Calculated properties

r2SCAN+U run on Ni5O8 (C2/m) finished: isochoric specific heat at 298 K = 0.533 J/(g K)
r2SCAN+rVV10 run on BiMg2SbSr (P3m1) finished: isochoric specific heat at 298 K = 0.255 J/(g K)
r²SCAN run on FLa2NTe (I-4m2) finished: isochoric specific heat at 298 K = 0.255 J/(g K)
r2SCAN+rVV10 run on Li2O3Te (C2/c) finished: isochoric specific heat at 298 K = 0.582 J/(g K)
r2SCAN+rVV10 run on F2O6S2Sn (P21/c) finished: isochoric specific heat at 298 K = 0.582 J/(g K)
r²SCAN run on CaF3K (Pnma) finished: isochoric specific heat at 298 K = 0.826 J/(g K)
r²SCAN run on AgBO2 (I-42d) finished: isochoric specific heat at 298 K = 0.437 J/(g K)
r²SCAN run on Br3Gd5O10Se2 (C2/m) finished: isochoric specific heat at 298 K = 0.308 J/(g K)